Simulation summary

Formula, Space group, Case, Theory, Energy of cleavage [J/m2]
CrS₆Ta₂, C2/m, "ultrathin sheet, layer count 1", rVV10, 0.41
Bi₂SSb₂Te₅, P2/m, "ultrathin sheet, layer count 1", rVV10, 0.42
NbSn3S8, P2/m, "sheet, 1 layer", r2SCAN+D3(BJ), 0.31
Ga₅InSe₃Te₃, Cm, "ultrathin sheet, layer count 1", rVV10, 0.35